Simulation summary

| crystal | space group | system | functional | remark | result |
|---|---|---|---|---|---|
| Ti5Si3 | P63/mcm, #193 | interstitial Cl (Cl_i) diffusion, highest saddle point on the [001] migration path, Cl adjacent to 3 Ti | r2SCAN | rough, from a coarse k-mesh | defect relaxation volume 18.1 Å^3 |
| fluorinated m-ZrO2(001) with 7.5 bridging F/nm² | - | Cl atom (bonded to Zr of the surface) of reacted SiMe3Cl (split into C3H9Si (on O) and Cl (on Zr)), at a coverage of 0.93/nm² | r²SCAN+rVV10 | other products may be lower | Cl–Zr bond length to the surface 2.45 Å; vertical offset Δz from the highest non-H atom of the pre-adsorption surface 1.2 Å |
| transition state of the gas-phase protolysis MoH2(EtCp)2 + HCl → MoH(EtCp)2Cl + H2 | - | on the singlet surface | ωB97X-D3(BJ) | - | forming H–H bond length 0.79 Å; MBO(H–H) for the bond being formed 0.76 |
| the reactant complex of the gas-phase oxidative addition Pt(CH3)2 + PH3 → PtH(CH3)2(PH2) | - | singlet | ωB97X-D3(BJ) | - | d(P–H) for the bond broken by the reaction 1.41 Å; Mayer bond index of the P-H bond that the reaction cleaves 0.95; distance between the Pt and P atoms that become bonded in the reaction 2.28 Å; MBO(Pt–P) for the bond formed during the reaction 0.86; distance between the Pt and H atoms that become bonded in the reaction 3.18 Å; MBO(Pt–H) for the bond formed during the reaction 0.00 |
| Pt(111) with one fcc-bound O atom per four top-layer Pt atoms (2×2 periodicity) | - | Ru atom (in C5H5Ru; bonded to 5 C, and to O and 2 Pt of the surface) of the adsorbed product of the step RuCp2 → Ru(C5H5)* + C5H5*, at a coverage of 0.94/nm² | r²SCAN ΔSCF on r²SCAN+rVV10 geometries | not checked against measurements; the program warned about the relaxation's electronic state; the product may have lower forms; less sure for a transition metal in a compound | core-level Ru 3d5/2 binding-energy shift (relative to Ru bonded to 10 C in gaseous RuCp2, after adding the adsorbate-free surface's work function) 0.36 eV; initial-state part of the Ru 3d5/2 shift (relative to Ru bonded to 10 C in gaseous RuCp2, after adding the adsorbate-free surface's work function) 3.48 eV; final-state (screening) part of the Ru 3d5/2 shift (relative to Ru bonded to 10 C in gaseous RuCp2, after adding the adsorbate-free surface's work function) -3.12 eV |
| HfO2(001) (monoclinic, hydroxylated, 7.6 bridging OH/nm²) | - | band of the bend of OH bonded to two Hf (mixed with the bend of OH bonded to three Hf; the 4th highest in wavenumber of 4 such; one mode per cell) at the reacting site after the step O-H* + HfCl4 → O-HfCl3* + HCl, cell covering 1.1 square nanometres | r²SCAN+rVV10 | not checked against measurements; the product may have lower forms; less sure, as it couples to atoms that were held | I_IR per cell (E ⊥ surface) 5.1 km/mol |
| bromellite (BeO) | - | Gd incorporated on the Be sublattice (Gd_Be) | HSE06 | - | Gd–O nearest-neighbour bond length for charge -2 2.12 Å; Gd dopant offset from the lattice site at q = -2 0.41 Å; Gd–O nearest-neighbour bond length for charge -3 2.14 Å; Gd dopant offset from the lattice site at q = -3 0.41 Å |
| α-quartz SiO2 | - | Na-Al pair (Na_i–Al_Si), charge 0, atom: Al with 4 O at 1.70 to 1.77 Å, part of the defect | PBEsol ΔSCF on r²SCAN geometries | such values missed their lab check, which had only other elements | Al 2p core-level shift with respect to Al_Si in the -1 charge state 1.22 eV |
| equilibrium [Fe(H2O)6]²⁺ + C10H12N2O8⁴⁻ ⇌ [Fe(C10H12N2O8)]²⁻ + 6 H2O in aqueous solution | - | ligand, in any protonation state: ethylenediaminetetraacetate | ωB97M-V/SMD//B3LYP-D4 with 12 explicit outer waters | this method missed its lab check; the method's mean absolute error on like measurements is 2.5 log units | log10 of the stability constant at 25 °C 29.5; standard molar Gibbs energy of reaction at 25 °C -168.1 kJ/mol |
| monolayer of CdCl2 stacked on an identically oriented ZrSe2 monolayer in the AbC AbC arrangement | - | stacking listed bottom to top, anions in uppercase, layers strained to a common in-plane lattice constant | rev-vdW-DF2 | not checked against measurements | VBM relative to the vacuum level above -5.741 eV; CBM vs. vacuum (top surface) -5.264 eV |
| the aqueous reaction H2O2 + GeF(OH)(GeH3)2 → H2O + GeF(OH)(GeH3)(OGeH3) | - | undissociated molecules at 1 mol/L in pure water, no explicit solvent | ωB97M-V/C-PCM//B3LYP-D4 | checked against only a few measurements | ΔG_rxn at 25 °C -371.4 kJ/mol |
| gaseous RuCp(allyl) | - | name: (allyl)(cyclopentadienyl)ruthenium | binary-encounter-Bethe (BEB) theory on G0W0 levels//ωB97X-D3(BJ) | not checked against measurements | maximum total EI cross section 28.6 Å²; electron energy at which the ionization cross section peaks 70 eV |
| solid Gd(hmds)(C10H9)2 (C10H9 has SMILES Cc1cc2cccc[c-]2c1) | - | molecular solid, space group: P21/c, formula units per primitive cell: 4 | rev-vdW-DF2 | - | calculated density 1.526 g/cm^3; lattice repeat distance along the unique axis 15.322 Å |
| wurtzite GaN | - | Ge-Fe pair (Ge_Ga–Fe_Ga), charge 0, spin 2, about C1 symmetry, nucleus: Ga with 4 N at 1.94 to 1.95 Å, 3.22 Å from the atom with the most spin | DD-PBE0 on HSE06 geometries | the isotropic part lacks core polarization | isotropic hf interaction constant a of ⁶⁹Ga 7.01 MHz; anisotropic part (A∥ − a_iso)/2 of the ⁶⁹Ga hyperfine interaction 0.57 MHz |
| MoS2 | - | Mo primary knock-on atom (PKA), 2H form, one trajectory with 42.8 eV transferred to an atom bound to 6 sulfur atoms, supercell of 150 atoms at 0 K on the r2SCAN+rVV10 lattice, initial momentum approx. 3° off [-1010] and 38° off the direction toward a bonded neighbour, its line passing 1.5 Å from the S site 1.9 Å further on | r²SCAN molecular dynamics | - | elapsed time t at peak PE 74.4 fs; PKA displacement at the potential energy maximum 2.95 Å; Mo–Mo distance of closest approach in the simulation cell 1.90 Å; closest approach between any molybdenum atom and any sulfur atom in the cell 1.80 Å; S–S distance of closest approach in the simulation cell 1.78 Å |
| InGaZnO4 | P2/m, #10 | vacancy-Zn pair (V_Ga–Zn_Ga), cation-ordered structure, total magnetic moment 1 μB for q = -1 and 0 μB for q = -2 | HSE06 | one charge is never the lowest (negative U); the spin is unsure; the pair isn't bound at some charges | (2-/-) CTL above the VBM 2.26 eV; (2-/-) CTL below the CBM 0.76 eV |